When polar orthorhombic (Pca21) Hf<sub>0.5</sub>Zr<sub>0.5</sub>O<sub>2</sub> with Er on 6.25% of the cation sites and compensating vacancies on 1.56% of the O sites (cell relaxed to zero stress, single Hf<sub>15</sub>Zr<sub>15</sub>Er<sub>2</sub>O<sub>63</sub> SQS, lowest-energy polarization inversion path found with no imposed uniformity, 32 f.u.) is calculated with r2SCAN+rVV10 (remark: not checked against measurements), the ferroelectric switching barrier is 40.7 meV per formula unit.
When polar orthorhombic (Pca21) HfO<sub>2</sub> with Ca on 3.12% of the cation sites and compensating vacancies on 1.56% of the O sites (cell relaxed to zero stress, single Hf<sub>31</sub>CaO<sub>63</sub> SQS, lowest-energy polarization inversion path found with no imposed uniformity, 32 f.u.) is calculated with DFT (PBEsol) (remark: not checked against measurements), the ferroelectric switching barrier is 55.0 meV per formula unit.
We ran DFT (LDA) on wurtzite GaN alloyed with Sc at 50% of the cation sites ((0001)-oriented film at +1% biaxial strain, single Ga<sub>24</sub>Sc<sub>24</sub>N<sub>48</sub> special quasirandom structure, lowest unconstrained polarization-switching path found for 48 formula units) (remark: not checked against measurements) and found that its ferroelectric switching barrier is 46.6 meV per formula unit.
We ran DFT (r2SCAN) on polar orthorhombic (Pca21) Hf0.5Zr0.5O2 with Ta on 6.25% of the cation sites and N on 3.12% of the anion sites (stress-free, one quasi-random Hf15Zr15Ta2O62N2 cell, uniform polarization reversal with oxygen crossing the cation planes, through Pbcm) (remark: not checked against measurements) and found that its ferroelectric switching barrier is 160.1 meV per formula unit, its relative energy of the reversed state (initial state = 0, dopants not redistributed) is 7.3 meV per formula unit and its ferroelectric polarization P<sub>s</sub> along c, half of the total reversal 2P_s is 68.5 μC cm⁻².
When polar orthorhombic (Pca21) Hf0.5Zr0.5O2 with Mg on 3.12% of the cation sites and compensating vacancies on 1.56% of the O sites ((111) film at 0% biaxial strain, one quasi-random Zr16Hf15MgO63 cell, uniform polarization reversal with the polar and spacer layers swapping roles) is calculated with HSE06 on r2SCAN+rVV10 geometries (remark: not checked against measurements), the ferroelectric switching barrier is 55.1 meV per formula unit.
We ran HSE06 on r2SCAN+rVV10 geometries on La,Mo-codoped polar orthorhombic HfO<sub>2</sub> (Pca2₁) with 6.25% La and 3.12% Mo on the cation sites (zero stress, single Hf<sub>29</sub>La<sub>2</sub>MoO<sub>64</sub> SQS, homogeneous polarization switching via Pbcm, O ions crossing the cation planes) (remark: not checked against measurements) and found that its ferroelectric switching barrier is 179.6 meV per formula unit.
We ran HSE06 on r2SCAN+rVV10 geometries on wurtzite-type AlN with zinc substituted on 16.7% and zirconium on 16.7% of the cation sites (zero pressure, single Al<sub>32</sub>Zn<sub>8</sub>Zr<sub>8</sub>N<sub>48</sub> SQS realization, uniform (no nucleation or domain walls) switching through the layered hexagonal structure) (remark: not checked against measurements) and found that its ferroelectric switching barrier is 163.3 meV per formula unit.
We ran HSE06 on r2SCAN+rVV10 geometries on wurtzite AlN alloyed with Y at 50% of the cation sites (cell relaxed to zero stress, single Al<sub>24</sub>Y<sub>24</sub>N<sub>48</sub> SQS, lowest-energy polarization inversion path found with no imposed uniformity, 48 f.u.) (remark: not checked against measurements) and found that its ferroelectric switching barrier is 27.4 meV per formula unit.
We ran DFT (LDA) on polar orthorhombic (Pca21) Hf<sub>0.5</sub>Zr<sub>0.5</sub>O<sub>2</sub> ((001) film, +3% biaxial strain, Hf<sub>16</sub>Zr<sub>16</sub>O<sub>64</sub> SQS cell, homogeneous polarization switching via Pbcm with O crossing the cation planes) (remark: not checked against measurements) and found that its ferroelectric switching barrier is 139.6 meV per formula unit and its ferroelectric polarization P<sub>s</sub> along c, half of the total reversal 2P_s is 69.7 μC cm⁻².
We ran DFT (LDA) on polar orthorhombic (Pca21) Hf0.5Zr0.5O2 with Ce on 25% of the cation sites (stress-free, one quasi-random Hf12Zr12Ce8O64 cell, uniform polarization reversal with oxygen crossing the cation planes, through Pbcm) (remark: not checked against measurements) and found that its ferroelectric switching barrier is 145.8 meV per formula unit, its relative energy of the reversed state (initial state = 0, dopants not redistributed) is 2.0 meV per formula unit and its ferroelectric polarization P<sub>s</sub> along c, half of the total reversal 2P_s is 82.1 μC cm⁻².
We ran DFT (r2SCAN) on polar orthorhombic (Pca21) Hf0.5Zr0.5O2 with Ca on 6.25% of the cation sites and compensating vacancies on 3.12% of the O sites (stress-free, one quasi-random Hf15Zr15Ca2O62 cell, lowest unconstrained path found for polarization reversal in 32 formula units) (remark: not checked against measurements) and found that its ferroelectric switching barrier is 31.9 meV per formula unit.
When polar orthorhombic (Pca21) Hf0.5Zr0.5O2 with Ca on 3.12% of the cation sites and compensating vacancies on 1.56% of the O sites ((111) film at -1% biaxial strain, one quasi-random Zr16Hf15CaO63 cell, uniform polarization reversal through the tetragonal structure) is calculated with HSE06 on r2SCAN+rVV10 geometries (remark: not checked against measurements), the ferroelectric switching barrier is 51.0 meV per formula unit.
We ran DFT (r2SCAN) on wurtzite ZnO alloyed with Mg at 66.7% of the cation sites ((0001)-oriented film at +2% biaxial strain, single Mg<sub>32</sub>Zn<sub>16</sub>O<sub>48</sub> special quasirandom structure, lowest unconstrained polarization-switching path found for 48 formula units) (remark: not checked against measurements; its saddle is one of uniform reversal) and found that its ferroelectric switching barrier is 40.0 meV per formula unit.
When wurtzite AlN alloyed with Nd at 8.33% of the cation sites (zero pressure, single Al<sub>44</sub>Nd<sub>4</sub>N<sub>48</sub> SQS realization, uniform (no nucleation or domain walls) switching through the layered hexagonal structure) is calculated with DFT (r2SCAN) (remark: not checked against measurements), the ferroelectric switching barrier is 269.0 meV per formula unit, the relative energy of the reversed state (initial state = 0, dopants not redistributed) is 1.0 meV per formula unit and the ferroelectric polarization P<sub>s</sub> along c, half of the total reversal 2P_s is 127.1 μC cm⁻².
When wurtzite Al0.75Sc0.25N with Si on 6.25% of the cation sites and compensating vacancies on 2.08% of the cation sites (stress-free, one quasi-random Al32Sc12Si3N48 cell, uniform polarization reversal through the layered hexagonal structure) is calculated with HSE06 on r2SCAN+rVV10 geometries (remark: not checked against measurements), the ferroelectric switching barrier is 136.4 meV per formula unit.
When polar orthorhombic (Pca21) ZrO2 with Ca on 3.12% of the cation sites and compensating vacancies on 1.56% of the O sites ((111) film at +1% biaxial strain, one quasi-random Zr31CaO63 cell, uniform polarization reversal with oxygen crossing the cation planes, through Pbcm) is calculated with DFT (r2SCAN) (remark: not checked against measurements), the ferroelectric switching barrier is 147.4 meV per formula unit, the relative energy of the reversed state (initial state = 0, dopants not redistributed) is -0.6 meV per formula unit and the ferroelectric polarization P<sub>s</sub> along c, half of the total reversal 2P_s is 68.3 μC cm⁻².
We ran DFT (LDA) on wurtzite GaN alloyed with Gd at 8.33% of the cation sites ((0001) film with ε<sub>xx</sub> = ε<sub>yy</sub> = -1% in the film plane, one Ga<sub>44</sub>Gd<sub>4</sub>N<sub>48</sub> SQS supercell, all dipoles reversed together via the layered hexagonal structure) (remark: not checked against measurements) and found that its ferroelectric switching barrier is 558.2 meV per formula unit and its relative energy of the reversed state (initial state = 0, dopants not redistributed) is 0.4 meV per formula unit.
We ran HSE06 on r2SCAN+rVV10 geometries on polar orthorhombic (Pca21) HfO2 with N on 3.12% of the anion sites and compensating vacancies on 1.56% of the O sites (stress-free, Hf32O61N2 cell, uniform polarization reversal with the polar and spacer layers swapping roles) (remark: not checked against measurements; may be too low, as this method's own top may lie elsewhere; another path to the same state is lower) and found that its ferroelectric switching barrier is 73.6 meV per formula unit.
We ran HSE06 on r2SCAN+rVV10 geometries on wurtzite Al<sub>0.75</sub>Sc<sub>0.25</sub>N alloyed with Gd at 2.08% of the cation sites (cell relaxed to zero stress, single Al<sub>35</sub>Sc<sub>12</sub>GdN<sub>48</sub> SQS, lowest-energy polarization inversion path found with no imposed uniformity, 48 f.u.) (remark: not checked against measurements) and found that its ferroelectric switching barrier is 71.3 meV per formula unit.
We ran HSE06 on r2SCAN+rVV10 geometries on Sc,Ta-codoped polar orthorhombic HfO<sub>2</sub> (Pca2₁) with 3.12% Sc and 3.12% Ta on the cation sites (zero stress, single Hf<sub>30</sub>ScTaO<sub>64</sub> SQS, homogeneous polarization switching via Pbcm, O ions crossing the cation planes) (remark: not checked against measurements) and found that its ferroelectric switching barrier is 197.9 meV per formula unit.
We ran DFT (LDA) on wurtzite Zn<sub>0.67</sub>Mg<sub>0.33</sub>O:Ge with 2.08% cation-site substitution and 2.08% of cation sites vacant for charge compensation (zero pressure, single Zn<sub>30</sub>Mg<sub>16</sub>GeO<sub>48</sub> SQS realization, uniform (no nucleation or domain walls) switching through the layered hexagonal structure) (remark: not checked against measurements) and found that its ferroelectric switching barrier is 40.3 meV per formula unit, its relative energy of the reversed state (initial state = 0, dopants not redistributed) is 4.5 meV per formula unit and its ferroelectric polarization P<sub>s</sub> along c, half of the total reversal 2P_s is 82.8 μC cm⁻².
When wurtzite AlN alloyed with Sc at 16.7% of the cation sites ((0001) film with ε<sub>xx</sub> = ε<sub>yy</sub> = -3% in the film plane, one Al<sub>40</sub>Sc<sub>8</sub>N<sub>48</sub> SQS supercell, all dipoles reversed together via the layered hexagonal structure) is calculated with HSE06 on r2SCAN+rVV10 geometries (remark: not checked against measurements), the ferroelectric switching barrier is 580.1 meV per formula unit.
When polar orthorhombic (Pca21) Hf<sub>0.5</sub>Zr<sub>0.5</sub>O<sub>2</sub> with La on 6.25% of the cation sites and compensating vacancies on 1.56% of the O sites ((001) film, +2% biaxial strain, Hf<sub>15</sub>Zr<sub>15</sub>La<sub>2</sub>O<sub>63</sub> SQS cell, homogeneous polarization switching via Pbcm with O crossing the cation planes) is calculated with r2SCAN+rVV10 (remark: not checked against measurements), the ferroelectric switching barrier is 145.7 meV per formula unit, the relative energy of the reversed state (initial state = 0, dopants not redistributed) is 7.4 meV per formula unit and the ferroelectric polarization P<sub>s</sub> along c, half of the total reversal 2P_s is 68.7 μC cm⁻².
We ran DFT (PBEsol) on wurtzite ZnO:Sc with 4.17% cation-site substitution and 2.08% of cation sites vacant for charge compensation (cell relaxed to zero stress, single Zn<sub>45</sub>Sc<sub>2</sub>O<sub>48</sub> SQS, lowest-energy polarization inversion path found with no imposed uniformity, 48 f.u.) (remark: not checked against measurements) and found that its ferroelectric switching barrier is 46.3 meV per formula unit.
We ran r2SCAN+rVV10 on HfO<sub>2</sub>:Zr in the polar orthorhombic phase at 25% cation substitution, the dopants filling adjacent (100) cation planes in turn (mechanically free, Hf<sub>24</sub>Zr<sub>8</sub>O<sub>64</sub> cell, lowest of the unconstrained pathways found for reversing the polarization of 32 formula units) (remark: not checked against measurements) and found that its ferroelectric switching barrier is 57.0 meV per formula unit.
We ran DFT (LDA) on wurtzite Ga<sub>0.75</sub>Sc<sub>0.25</sub>N alloyed with La at 2.08% of the cation sites (cell relaxed to zero stress, single Ga<sub>35</sub>Sc<sub>12</sub>LaN<sub>48</sub> SQS, lowest-energy polarization inversion path found with no imposed uniformity, 48 f.u.) (remark: not checked against measurements) and found that its ferroelectric switching barrier is 94.8 meV per formula unit.
When Si-substituted Pca2₁ HfO<sub>2</sub>, 6.25% of cation sites (film orientation (001), biaxial strain 0%, one Hf<sub>30</sub>Si<sub>2</sub>O<sub>64</sub> SQS, switching path: uniform, polar ↔ spacer layer swap) is calculated with r2SCAN+rVV10 (remark: not checked against measurements), the ferroelectric switching barrier is 25.0 meV per formula unit, the relative energy of the reversed state (initial state = 0, dopants not redistributed) is 0.0 meV per formula unit and the ferroelectric polarization P<sub>s</sub> along c, half of the total reversal 2P_s is 39.7 μC cm⁻².
We ran r2SCAN+rVV10 on wurtzite Al<sub>0.67</sub>Sc<sub>0.33</sub>N alloyed with Ga at 50% of the cation sites (cell relaxed to zero stress, single Ga<sub>24</sub>Sc<sub>16</sub>Al<sub>8</sub>N<sub>48</sub> SQS, lowest-energy polarization inversion path found with no imposed uniformity, 48 f.u.) (remark: not checked against measurements) and found that its ferroelectric switching barrier is 79.4 meV per formula unit.
We ran HSE06 on r2SCAN+rVV10 geometries on Sn-substituted Pca2₁ HfO<sub>2</sub>, 6.25% of cation sites (zero stress, one Hf<sub>30</sub>Sn<sub>2</sub>O<sub>64</sub> SQS supercell, coherent switching path through the t-phase) (remark: not checked against measurements) and found that its ferroelectric switching barrier is 76.7 meV per formula unit.
We ran r2SCAN+rVV10 on wurtzite-type AlN with magnesium substituted on 12.5% and zirconium on 12.5% of the cation sites (zero pressure, single Al<sub>36</sub>Mg<sub>6</sub>Zr<sub>6</sub>N<sub>48</sub> SQS realization, uniform (no nucleation or domain walls) switching through the layered hexagonal structure) (remark: not checked against measurements) and found that its ferroelectric switching barrier is 121.2 meV per formula unit, its relative energy of the reversed state (initial state = 0, dopants not redistributed) is -6.3 meV per formula unit and its ferroelectric polarization P<sub>s</sub> along c, half of the total reversal 2P_s is 117.6 μC cm⁻².
We ran DFT (PBEsol) on wurtzite-type GaN ((0001)-oriented film at -1% biaxial strain, lowest unconstrained polarization-switching path found for 48 formula units) (remark: not checked against measurements) and found that its ferroelectric switching barrier is 126.5 meV per formula unit.
We ran HSE06 on r2SCAN+rVV10 geometries on polar orthorhombic (Pca21) Hf0.5Zr0.5O2 with Sm on 6.25% of the cation sites and compensating vacancies on 1.56% of the O sites (stress-free, one quasi-random Hf15Zr15Sm2O63 cell, lowest unconstrained path found for polarization reversal in 32 formula units) (remark: not checked against measurements) and found that its ferroelectric switching barrier is 38.9 meV per formula unit.